DFT results

LAK gives Ru6GeSi (space group R-3m) (remark: doubtful: it includes the strain energy of another functional's geometry) a ΔE_f of 0.07 eV atom⁻¹.
GFN1-xTB (tight binding) predicts that niobium(IV) sulfide (space group P3̄m1) has a D(E) averaged from about 0.2 eV below to about 0.2 eV above E_F of 1.109 states/eV per atom and an average v_F of 2.073 10⁵ m/s.
r²SCAN predicts that SrLaFe4O7 (space group C2) has a maximum local spin moment of 3.720 μ_B.
HSE06@PBE predicts that AlB₂Ga₂N₅ (space group Imm2) (biaxially strained by -1.2% in the (001) plane) has a theoretical lowest direct band-gap energy E_dir of 4.263 eV.
PET-OMAD-S (machine-learned potential) predicts that InSbSe₂ (space group I4/mcm) has a volume per atom of 26.4 A^3/atom.
PBE0@PBE predicts that ordered Ga₀.₅Al₀.₅Sb (space group Cm) has a theoretical lowest direct band-gap energy E_dir of 1.469 eV.
r²SCAN predicts that As₅In₆Sb (space group Pm) (+3% [010]/[100] shear strain) (remark: doubtful: the k-mesh, or the interpolation on it, may be too coarse) has a ⟨d_NN⟩ of 2.655 Å, a minimum first-shell distance around In of 2.628 Å and a d_max from In to its first coordination shell of 2.806 Å.
GGA-PBE gives alpha-gallium(III) phosphate (space group P3₁21) (remark: doubtful) a hole effective mass (harmonic mean over directions) of 6.778 m_e.